With r2SCAN, we obtain for MgZr5Al3 (space group P63/mcm) a magnetic moment per atom of 0.0 μB/atom.
With r²SCAN+rVV10, we obtain for pyrochlore Bi2Sn2O7 (space group #227) a magnetic moment per atom of 0.0 μB/atom.
Calculations on rhombohedral B2 Hf1 O6 Sr1 (space group #148) with HSE06 yield a magnetic moment per atom of 0.0 μB/atom.
With r²SCAN+rVV10, we obtain for Sc3InS6 (space group C2/c) a magnetic moment per atom of 0.0 μB/atom.
With r2SCAN, we obtain for orthorhombic Hf2 In3 Mg3 (space group #47) a magnetic moment per atom of 0.0 μB/atom.
With r2SCAN, we obtain for monoclinic Hf1 O4 Sn1 (space group #13) a magnetic moment per atom of 0.0 μB/atom.
With r²SCAN+rVV10, we obtain for Th3P4-type U3Sb4 a magnetic moment per atom of 0.3 μB/atom. As measured, it has a saturation moment per atom of 0.669 μB (Th3P4 type).
Calculations on monoclinic Dy3 S7 Sc2 (space group #12) with r2SCAN (remark: 4f moments left out) yield a magnetic moment per atom of 0.0 μB/atom.
With r2SCAN, we obtain for tetragonal Ag7 Au1 Cd4 S16 Si4 (space group #82) a magnetic moment per atom of 0.0 μB/atom.
With r2SCAN, we obtain for cubic B1 Ru3 Zr1 (space group #221) a magnetic moment per atom of 0.0 μB/atom.
Calculations on monoclinic Bi2 Se6 Te1 (space group #12) with r²SCAN+D4 yield a magnetic moment per atom of 0.0 μB/atom.
Calculations on Mo4N3 (space group C2/m) with r2SCAN yield a magnetic moment per atom of 0.0 μB/atom.
Calculations on hexagonal In3 Mg2 Na3 (space group #189) with r²SCAN+rVV10 yield a magnetic moment per atom of 0.0 μB/atom.
Calculations on tetragonal ordered Ba0.5Sr0.4375Ca0.0625TiO3 (space group #139) with r²SCANh yield a magnetic moment per atom of 0.0 μB/atom.
Calculations on monoclinic Os1 Sb1 Te1 (space group #14) with r²SCANh yield a magnetic moment per atom of 0.0 μB/atom.
With r2SCAN, we obtain for Pd8ZnSb2 (space group Immm) a magnetic moment per atom of 0.0 μB/atom.
With r2SCAN, we obtain for hexagonal Be2 Mn1 (space group #194) a magnetic moment per atom of 0.0 μB/atom.
Calculations on tetragonal ordered Hf0.5Ti0.5Rh (space group #123) with r2SCAN yield a magnetic moment per atom of 0.0 μB/atom.
With r2SCAN, we obtain for tetragonal ordered Hf0.5Zr2Ti0.5Si2 (space group #83) a magnetic moment per atom of 0.0 μB/atom.
With r2SCAN, we obtain for Cu7Ag (space group Fm-3m) a magnetic moment per atom of 0.0 μB/atom.
With r²SCAN+rVV10, we obtain for tetragonal H1 La2 O1 Pb1 (space group #129) a magnetic moment per atom of 0.0 μB/atom.
With HSE06, we obtain for Cu2MgGeSe4 (space group Pmn21) a magnetic moment per atom of 0.0 μB/atom.
With r2SCAN, we obtain for Zr3AlC2 MAX phase a magnetic moment per atom of 0.0 μB/atom.
With HSE06, we obtain for monoclinic La6 Nb4 O24 Sr5 (space group #15) a magnetic moment per atom of 0.0 μB/atom.
With r²SCAN+rVV10, we obtain for rhombohedral Hf1 Se4 Sn2 (space group #166) a magnetic moment per atom of 0.0 μB/atom.
With r2SCAN, we obtain for orthorhombic O5 U2 (space group #55) a magnetic moment per atom of 0.0 μB/atom.
With r²SCAN+rVV10, we obtain for orthorhombic Ca1 O3 Sn1 (space group #62) a magnetic moment per atom of 0.0 μB/atom.
Calculations on rhombohedral ordered Mg0.5Zn0.5Te0.5Se0.5 (space group #160) with r2SCAN yield a magnetic moment per atom of 0.0 μB/atom.
Calculations on Sc5Hf3N8 (space group R-3m) with r2SCAN yield a magnetic moment per atom of 0.0 μB/atom.
Calculations on orthorhombic Li1 O3 Ta1 (space group #62) with HSE06 yield a magnetic moment per atom of 0.0 μB/atom.
Calculations on orthorhombic YFeO3 (space group Pnma) with r²SCAN+U yield a magnetic moment per atom of 0.0 μB/atom.
Calculations on rhombohedral Na1 Se2 Y1 (space group #166) with r2SCAN yield a magnetic moment per atom of 0.0 μB/atom.